formula  case  method  remark  diameter of the largest gap after removing the most weakly bound molecule [Å]  θ_vdW  largest pinhole diameter [Å]  mean thickness of the molecular layer, from the surface to each molecule's top atom [Å]
bare Cu(111)  full inhibitor layer of chlorotrimethylsilane (bound by SiMe3Cl → SiC3H9* + Cl*), 1.48 nm² cell, 2.0 molecules per nm²  r2SCAN+rVV10  this layer may not form  6.1  0.88  1.7  4.1